HSE06 at r²SCAN's lattice run on α-gallium nitride, defect pair of an In-on-Ga substitution and a Mg-on-Ga substitution, charge -1, Cs symmetry finished: mean separation of the defect's magnesium atom from 4 neighbouring nitrogen atoms = 2.033 Å